First-principles data

ReAl6 (#63), 0.2 at% Re above stoichiometry by PBEsol + transition-state theory with r2SCAN vibrations (remark: the same calculation in r2SCAN missed its lab check on diffusion in compounds; a lower path may exist) => Ea(Re, ∥ c, 300 °C) for net transport, non-tracer 2.80 eV, lg D of Re parallel to c at 100 °C, mass-transport diffusivity rather than tracer diffusivity, D in cm² s⁻¹ -39.5, lg D of Re parallel to c at 300 °C, mass-transport diffusivity rather than tracer diffusivity, D in cm² s⁻¹ -26.3, lg D of Re parallel to c at 400 °C, mass-transport diffusivity rather than tracer diffusivity, D in cm² s⁻¹ -22.6